[DD-PBE0 on HSE06 geometries] gallium(III) arsenide, O_As-Ga_As associate, charge 0, spin 1/2, about C1 symmetry, nucleus: As with 4 Ga at 2.46 to 2.52 Å, 3.77 Å from the atom with the most spin (remark: the isotropic part lacks core polarization): isotropic part of the ⁷⁵As hyperfine interaction = 59.6 MHz, ⁷⁵As anisotropic HFCC (A∥ − A_iso)/2 = 26.4 MHz
[PBEsol on HSE06 geometries] monoclinic hafnium dioxide, Ag_Hf, charge -2, spin 1/2, about C1 symmetry, nucleus: Hf with 7 O at 1.99 to 2.27 Å, 3.7 Å from the atom with the most spin: net unpaired spin inside the atomic Voronoi polyhedron = 0.006 electrons
[DFT-r2SCAN] a-GaZnO (Ga:Zn = 5:1), Ga atom (bonded to 4 O; 2.15 Å from the defect) at an O vacancy (charge +2; the missing O was bonded to 2 Ga and 1 Zn; nearest metals Ga at 2.1 Å, Ga at 2.5 Å, Zn at 2.6 Å, Ga at 2.9 Å and Ga at 3.3 Å) (remark: such values missed their lab check; a learned potential made the glass; includes a lasting rearrangement of the glass): ⁷¹Ga quadrupole coupling constant (C_Q) = -8.1 MHz, η (EFG) = 0.81
[rev-vdW-DF2] reaction SiH₃CH₃* → SiH₂CH₃* + H* on Co/Si-terminated CoSi(100) precovered with 1.9 (EtCp) per nm², cell cross-section 1.56 nm^2: Si-H separation at the saddle point for the dissociating bond = 2.57 angstrom, absolute value of the transition-state imaginary frequency, frozen slab = 415 cm-1, net Bader charge of the adsorbate at the transition state = -0.26 e, ZPVE correction to the forward barrier height = -0.08 eV
[DFT-HSE06] gallium(III) nitride, V_Ga-Zn_Ga associate, net magnetization 2 μB (q = 0), 3 μB (q = -1), metastable geometry for q = 0 (remark: the same atoms are lower as another defect; may be a broken-symmetry spin state; the spin is unsure; the carrier changes its orbital on the way; from an extrapolated curve; such barriers missed their lab check, and real ones can be far lower): classical activation energy for hole capture at charge -1, from the CC diagram = 0.13 eV
[DFT-HSE06] bixbyite indium sesquioxide, Mo_In, charge +2, spin 1/2, on the In site with 6 O at a mean 2.19 Å, about C2 symmetry, nucleus: O with 1 Mo at 1.93 Å and 3 In at 2.29 to 2.36 Å, 1.93 Å from the atom with the most spin, mean of 2 alike: smallest-magnitude principal value of the ¹⁷O hyperfine tensor = 3.82 MHz, intermediate-magnitude principal value of the ¹⁷O hyperfine tensor = 6.25 MHz, ¹⁷O HFC principal value Aii (greatest in magnitude) = -18.8 MHz, core spin-polarisation contribution to A_iso(¹⁷O) = 3.99 MHz
[DFT-r2SCAN] Al vacancy close to the Al₀.₂₅Ga₀.₇₅N(0001)/Al₂O₃ interface, 4.1 Å into Al₀.₂₅Ga₀.₇₅N from interface 2, N-polarity (0001̄) face of Al₀.₂₅Ga₀.₇₅N touching Al₂O₃, 4 bonds to N (remark: one site in one model; a metastable level in HSE06; a broken-symmetry spin state; the same calculation in HSE06 missed its lab check): Fermi level position above the Al₀.₂₅Ga₀.₇₅N VBM where the stable charge state changes between +1 and 0 = 0.21 eV
[DFT-r2SCAN] hexagonal lanthanum(III) oxide in P3̄m1, Sr_La-Si_La associate, q = -2 (remark: such values missed their lab check, which had only other elements): initial-state La 3d BE shift vs. pristine bulk (one atom, 2.9 Å from defect center) = -0.03 eV, initial-state La 3d BE shift vs. pristine bulk (one atom, 3.1 Å from defect center) = -0.23 eV, initial-state La 3d BE shift vs. pristine bulk (one atom, 3.8 Å from defect center) = -0.36 eV, initial-state La 3d BE shift vs. pristine bulk (one atom, 4.5 Å from defect center) = -0.52 eV, initial-state La 3d BE shift vs. pristine bulk (one atom, 4.8 Å from defect center) = -0.07 eV, initial-state La 3d BE shift vs. pristine bulk (one atom, 4.9 Å from defect center) = -0.20 eV
[DFT-r2SCAN] Ga₂O₃ (amorphous), O atom (bonded to 3 Ga; 3.35 Å from the defect) at an O vacancy holding one H (charge +1; as H on metal; the missing O was bonded to 3 Ga; nearest metals Ga at 1.9 Å, Ga at 2.0 Å, Ga at 2.4 Å, Ga at 2.8 Å and Ga at 3.6 Å) (remark: such values missed their lab check; a learned potential made the glass): ¹⁷O quadrupolar coupling constant C_Q = 5.80 MHz, η (EFG) = 0.53
[HSE06 (partly with r2SCAN force constants) + T-matrix] 4H-silicon carbide, Cd_C, 4H crystal, h site of the C sublattice, uncharged defect, spin 2S = 2 (remark: not checked against measurements; leaves out scattering by the defect's spin or reorientation; from a small supercell, whose images affect the defect strongly): lowest resonant phonon-scattering frequency, sharp or broad, from the scattering phase shifts = 2.8 THz
[DFT-PBEsol] hydroxylated α-Al₂O₃(0001) (15.3 bridging OH/nm²), band of the bend of CH bonded to two C and Ru (the 6th highest in wavenumber of 7 such; one mode per cell) at the reacting site after the step Ru(chd)(CO)3 → Ru(chd)(CO)2* + CO (chd = 1,3-cyclohexadiene), supercell cross-section 1.4 nm² (remark: not checked against measurements; the product may have lower forms): IR intensity per cell with the field normal to the surface = 1.2 km/mol
[RPBE//rev-vdW-DF2] Ru(C₂H₅)Cl₃(a) → Ru(C₂H₄)Cl₃(a) + H(a) on RuAl(110)-Al/Ru: Ea from the adsorbed reactant = 0.95 eV
[RPBE//rev-vdW-DF2] reaction Hf(NH3)CpCl3* → Hf(NH3)CpCl2* + Cl* on Hf/N-terminated HfN(100) (remark: this method puts whole depositions too far uphill; an adsorbate's ring lies on the surface, and has nearly left its metal): ΔE_rxn (species adsorbed separately) = 0.28 eV
[HSE06-D3(BJ)//r2SCAN+rVV10] α-cristobalite SiO₂(101) with a single-silanol surface concentration of 4.9 × 10¹⁴ cm⁻², reaction O-WF5* + iPrOH → O-WF4(OiPr)* + HF (co-reactant's ligand exchange; following O-H* + WF6 → O-WF5* + HF; the grafted W is bonded to one O of the surface), slab area 1.63 nm² per cell: computed E_gap (thin slab, incl. surface states, before reaction) = 4.51 eV, vacuum-referenced highest occupied level of the unreacted slab = -9.41 eV, slab LUMO energy relative to vacuum before the reaction step = -4.90 eV, computed thin-slab Eg at the TS including surface states = 4.62 eV, computed gap between the highest occupied and lowest unoccupied levels of the reacted thin slab (surface states included, any gaseous product removed) = 4.94 eV, vacuum-aligned highest occupied eigenvalue of the slab in the final state without any gas-phase product = -8.92 eV
[HSE06 ΔSCF on r2SCAN geometries] a-GaZnO (Ga:Zn = 1:1), Zn atom (with a share of the trapped electrons; neighbours O at 1.94 and 1.98 Å; nearest metal Zn at 2.58 Å; 2.56 Å from the defect) at an O vacancy holding one H (charge -1; as H on metal; the missing O was bonded to 1 Ga and 3 Zn; nearest metals Ga at 1.8 Å, Zn at 2.6 Å, Zn at 2.6 Å, Zn at 2.7 Å and Ga at 2.8 Å) (remark: not checked against measurements; a learned potential made the glass; metals trap two of the electrons; includes a lasting rearrangement of the glass; without the cell's charged background, about 0.2 eV higher per unit of positive charge): ΔBE(Zn 2p) relative to the Zn mean in the defect-free film = 0.59 eV
[harmonic transition-state theory on RPBE//rev-vdW-DF2] the reaction Si2Cl6* → 2 SiCl3* on Si-terminated C54-TiSi2(111) precovered with 3.7 N(CH3)2 per nm², 1.36 nm² cell (remark: only an estimate, as no saddle converged; may be too fast, as any rise to the separated fragments isn't counted): log10 of the reactive sticking coefficient at 300 °C, neglecting site blocking by the layer = -25.8
[DFT-r2SCAN] amorphous indium gallium zinc oxide with an atomic ratio of In:Ga:Zn = 5:1:6, O atom (bonded to 3 In and 1 Zn; 2.86 Å from the defect) at an O vacancy with one H 2.7 Å away (charge -1; as H on metal; the missing O was bonded to 1 In and 3 Zn; the metals nearest to the vacant site are Zn at 1.6 Å, Zn at 1.8 Å, In at 2.0 Å, Zn at 2.2 Å and Zn at 3.1 Å) (remark: not checked against measurements; a learned potential made the glass; it may ionize in a larger cell; metals trap two of the electrons, and in HSE06 such forms are almost never as stable as charge +1; without the cell's charged background, about 0.2 eV higher per unit of positive charge; with the core hole its sign may differ): initial-state contribution to the O 1s binding energy shift from the average over O atoms in the defect-free film = 0.08 eV, initial-state O 1s core-level binding energy shift relative to the same atom in the defect-free structure = 0.09 eV
[DFT-PBEsol] β-Si₃N₄(0001) with surface densities of 6.0 nm⁻² for NH₂ and 6.0 nm⁻² for NH, band of the bend of NH bonded to two Si (the higher in wavenumber of 2 such; one mode per cell) at the reacting site before the step N-H* + N-Hf(NH2)3* → (N)2Hf(NH2)2* + NH3 (earlier: HfCl4 binds at N-H and loses Cl as HCl, then NH3 replaces the grafted group's Cl with NH2, releasing HCl (three times)), supercell cross-section 1.5 nm² (remark: such values missed their lab check in r2SCAN+rVV10): harmonic frequency = 1251 cm-1
[LAK on r2SCAN geometries] a-InGaO (In:Ga = 2:1), O atom (bonded to 1 In and 2 Ga; 3.27 Å from the defect) at interstitial H (charge -1; as a hydroxyl; nearest metals In at 2.5 Å, Ga at 2.7 Å, In at 2.8 Å, In at 2.8 Å and Ga at 2.9 Å) (remark: such values missed their lab check; a learned potential made the glass; it may ionize in a larger cell; metals trap two of the electrons, and in HSE06 such forms are almost never as stable as charge +1; includes a lasting rearrangement of the glass): ¹⁷O quadrupolar coupling constant C_Q = 5.05 MHz
[ωB97M-V//ωB97X-D3(BJ)] reaction of MoOCl₃ with HCOOH to form MoO(HCOO)Cl₂ and HCl in the gas phase (remark: this method missed its lab check on activation energies): enthalpy of activation at 298 K (doublet pathway, from separated reactants) = -13.0 kJ mol⁻¹
[harmonic transition-state theory on r2SCAN+rVV10//rev-vdW-DF2] the reaction SiH3Br* → SiH3* + Br* on Mo(110) (remark: the same calculation in rev-vdW-DF2 missed its lab check on barriers; the path may rise further; it probably has a faster way to split; only an estimate, as no saddle converged): log10 of the forward rate coefficient in s⁻¹ at 200 °C = 10.2, log10 of the forward rate coefficient in s⁻¹ at 300 °C = 10.6, log10 of the forward rate coefficient in s⁻¹ at 400 °C = 10.9, common logarithm of the rate constant of the back reaction in s⁻¹ per site, at 300 °C and unit coverages = -0.4
[HSE06 on r2SCAN+rVV10 geometries] AlN:As (wurtzite, 4.17% of anion sites substituted), stress-free Al₄₈N₄₆As₂ supercell, lowest-barrier unconstrained polarization reversal pathway found in 48 f.u.: computed Eg (at the transition state) = 4.00 eV
[rev-vdW-DF2] pristine Rh(111), ordered monolayer of the alkyne C20H38 (R-C≡CH → RCC* + ½ H2, R = octadecyl), packing density 4.02 molecules/nm², 1 per supercell (remark: this kind of calculation missed its lab check; such changes were mostly too negative): ΔWF upon coating = -1.49 eV
[RPBE//rev-vdW-DF2] loss of one H atom from adsorbed CH₃OH to the Ru(0001) surface, leaving CH₂OH* and H*, at a CH₂CHCHCH₂ precoverage of 2.0 per nm², cell cross-section 1.02 nm^2 (remark: it binds differently on the clean surface): transition-state energy relative to that on the clean surface, both referenced to the gas phase = 0.30 eV
[ωB97M-V/SMD//B3LYP-D4 with no outer waters] aqueous conversion of [Bi(C3H4N2)2(H2O)6]³⁺ (distorted dodecahedral, singlet, ligand bound by 2 ring N, protonated at ring N ×2) to [Bi(C3H4N2)2(H2O)5]³⁺ (pentagonal bipyramidal, singlet, ligand bound by 2 ring N, protonated at ring N ×2), balanced by liquid water; ligand, in any protonation state: pyrazole (remark: not checked against measurements): standard ΔG at 25 °C = -7.3 kJ mol⁻¹
[G0W0@ωB97X-D3(BJ)//ωB97X-D3(BJ)] gaseous Hf(OMe)4(OMe2), name: (dimethyl ether)tetramethoxohafnium (remark: not checked against measurements): binding energy of occupied level 13 counted down from the HOMO, degenerate levels counted once = 15.2 eV, binding energy of occupied level 14 counted down from the HOMO, degenerate levels counted once = 16.8 eV, binding energy of occupied level 15 counted down from the HOMO, degenerate levels counted once = 17.0 eV, binding energy of occupied level 16 counted down from the HOMO, degenerate levels counted once = 21.4 eV, binding energy of occupied level 17 counted down from the HOMO, degenerate levels counted once = 21.8 eV, binding energy of occupied level 18 counted down from the HOMO, degenerate levels counted once = 23.9 eV
[RPBE//rev-vdW-DF2] splitting of surface-bound MoF₆ into adsorbed MoF₅ and one fluorine adatom on the silicon-terminated (112) face of tetragonal MoSi₂ precovered with 6.5 chlorine atoms per square nanometer, cell cross-section 1.24 nm^2 (remark: the surface itself rearranges; the layer rearranges into a higher form than its reference, and a lower one may exist; may include a further rebuilding of the surface; any barrier to entering the layer is left out): transition-state energy relative to the gas-phase reactant = 0.28 eV
[r2SCAN+rVV10] Si(100)-(2×1) with two Br atoms per dimer, one at each end, Al atom (in C2H6Al; bonded to 2 C, and to Br of the surface) of reacted AlMe3 (split into C2H6AlBr (with Br from the slab, with no bond to the surface) and CH3 (on Si)), adsorbed at an areal density of 0.85/nm² (remark: other products may be lower): d_Al-C = 1.94 angstrom, length of the Al-Br bond to the substrate = 2.28 angstrom, z coordinate relative to the highest non-hydrogen atom of the slab without adsorbate = 2.8 angstrom
[ωB97M-V/SMD//B3LYP-D4] the aqueous cleavage of the Si-C bond of Si(OH)3-CF3 (a cluster model of a low-k film, as made or after a plasma) by water, 3 further explicit waters, in pure water, associative path (remark: this method missed its lab check): Gibbs free energy barrier at 25 °C (largest rise from the reactants or any preceding minimum) = 91.7 kJ mol⁻¹, log10(k_Eyring/s⁻¹) per bond at 25 °C in pure water = -3.3
[r2SCAN + Landauer transport] Co at the Σ5(001) twist GB in fcc Ir, dopant on Ir site, 1.35 dopant atoms/nm² (remark: this method missed its lab check on pure metals' clean boundaries; what a magnetic solute adds depends strongly on the functional; the functionals differ on the solute's moment; may not be converged): spin-up RA product = 1.34 fΩ m², spin-down channel area-specific resistance = 1.24 fΩ m²
[rev-vdW-DF2//r2SCAN+rVV10] Ge(111) covered by 1 ML Br (one per top Ge atom), etch step (*Ge)3GeBr + NH3(g) → (*Ge)3Ge(NH2) + HBr(g) (NH3 replacing Br), 1.25 nm^2 surface supercell (remark: not checked against measurements; other bonds change too): energy change of reaction, separated reactants to products after desorption = 0.76 eV, ΔE_rxn (separated reactants → adsorbed products, before desorption) = 0.43 eV, desorption energy (E_des) of the gas-phase product = 0.33 eV
[DFT-r2SCAN] wurtzite ZnO with Cd on 25% of the cation sites, (0001) film at +1% biaxial strain, one quasi-random Zn36Cd12O48 cell, uniform polarization reversal through the layered hexagonal structure (remark: not checked against measurements): ΔEsw (switching barrier) = 181.9 meV per formula unit, E_reversed − E_initial (dopants fixed in place) = 0.8 meV per formula unit, half the switched polarization along c = 74.1 μC/cm2